Computed values

[GAM] BiAgSrBa (space group F4̄3m), P = 4 GPa: atomic volume = 33.6 Å³/atom
[DFT-PBEsol] Ru₃Ti (space group Pm3̄m): atomic volume = 13.8 Å³/atom
[DFT-r2SCAN] PNO (space group Cc): atomic volume = 12.5 Å³/atom
[HSE06+D3(BJ)] ordered GaSe₀.₇₅S₀.₂₅ (space group P6₃mc), biaxially strained by +1.2% in the (0001) plane: calculated direct gap E_g,dir = 1.662 eV, strain energy = 2.686 meV per atom, mean in-plane stress (negative in compression) = 1.533 GPa
[PET-MAD-S 1.6 (machine-learned potential)] In₄ZnCdO₈ (space group R3m) (remark: without LO-TO splitting): highest-frequency Γ mode without LO–TO splitting = 629 1/cm
[MS1] AuLa₂Si₃ (space group P6̄m2): D(E) averaged from about 0.2 eV below to about 0.2 eV above E_F = 0.495 states/eV per atom
[DFT-HSE06] Sr2LaRu3O9 (space group P-3m1) (remark: doubtful): calculated E_g = 0.35 eV
[DFT-r2SCAN] ZnRuZrSc (space group F4̄3m): atomic volume = 17.6 Å³/atom